Calculated properties

## amorphous ZrO2 with a largely disordered HfNi overlayer, interfacial oxygen 2 nm⁻²
r2SCAN with HSE06 band edges results
remark: a learned potential made the glass; doubtful
hole barrier height: 4.351 eV

## SrMoO4(101) [I41/a] covered by MgWO4(010) [P2/c]
r2SCAN+rVV10 with HSE06 band edges results
hole barrier from MgWO4 into SrMoO4: -0.58 eV
electron barrier from SrMoO4 into MgWO4: -0.95 eV

## In0.375Al0.625As0.875P0.125/InGaAs (In content 31.25%) heterojunction, pseudomorphic on GaAs(001)
HSE06+SOC results
electron barrier from In0.375Al0.625As0.875P0.125 into In0.3125Ga0.6875As: -0.510 eV
hole barrier from In0.375Al0.625As0.875P0.125 into In0.3125Ga0.6875As: -0.372 eV
calculated band gap Eg of In0.375Al0.625As0.875P0.125: 1.760 eV
calculated band gap Eg of In0.3125Ga0.6875As: 0.878 eV

## WP2(010) [Cmc21] grown on K3AuO(110) [Pm-3m]
r2SCAN+rVV10 results
remark: this method failed a lab check: work of separation
work of separation W_sep: 0.55 J/m²

## amorphous ZrO2 on InGaAs2
dielectric-dependent PBE0 results
remark: a learned potential made the glass; this method failed its lab check
calculated forbidden gap width of the dielectric: 5.448 eV

## F-43m GaSb(110) on P6222 CrSi2(10-10)
r2SCAN+rVV10 results
shortest nearest-neighbour distance across the interface: 2.60 angstrom

## amorphous SiO2/largely crystalline HfO2 with an oxide layer of 75% V and 25% Lu
r²SCAN results
remark: a learned potential made the glass
threshold voltage shift ΔVth: -0.112 V
added thickness: 3.362 angstrom
energy relative to the crystalline oxide, normalised per cation: -0.137 eV

## Cd(0001) on C-ended WC(0001) (tungsten carbide structure)
r2SCAN+rVV10 results
work of separation W_sep: 2.06 J/m²
work of adhesion (capped at twice the metal surface energy): 0.92 J/m²
wetting angle θ: 0 degrees
metal–substrate distance: 2.00 angstrom

## NiAl(110) on BN(0001) (layered boron nitride structure)
r2SCAN+rVV10 with HSE06 band edges results
electron barrier height: 3.66 eV

## Fe3Al2Si4(010) [Cmcm] grown on CdS(110) [F-43m]
r2SCAN+rVV10 results
shortest nearest-neighbour distance across the interface: 2.26 angstrom
dipole-induced potential shift at the interface: -0.43 eV

## P42/nmc HfO2(001) on Fm-3m Ni(100)
r2SCAN+rVV10 results
remark: an idealized interface; this method failed its lab check
clamped-ion inverse interface capacitance: -0.3 m²/F
EOT increase with ions held fixed: -0.1 angstrom

## PtTe2 on MoSeTe
r2SCAN+rVV10 with HSE06 band edges results
remark: this method failed a lab check: barrier for holes
hole barrier from MoSeTe into PtTe2: -0.534 eV

## amorphous Al0.8Lu0.2O1.5/GaN
r2SCAN with hybrid band edges results
remark: a learned potential made the glass
hole barrier from GaN into Al0.8Lu0.2O1.5: 1.322 eV

## TiW(111) [Fd-3m] [bcc (111)] grown on ZrTe5(010) [Cmcm]
r2SCAN+rVV10 results
work of separation W_sep: 2.45 J/m²
shortest nearest-neighbour distance across the interface: 2.69 angstrom
Φ(TiW) − Φ(ZrTe5): -1.05 eV

## P21/m TiS3(10-1) on F-43m InSb(110)
r2SCAN+rVV10 results
work of separation W_sep: 0.38 J/m²
shortest nearest-neighbour distance across the interface: 2.71 angstrom
dipole-induced potential shift at the interface: 0.37 eV

## P3121 Se(10-10) on F-43m LiZnN(110)
r2SCAN+rVV10 with HSE06 band edges results
hole barrier from Se into LiZnN: -0.67 eV
electron barrier from LiZnN into Se: -1.00 eV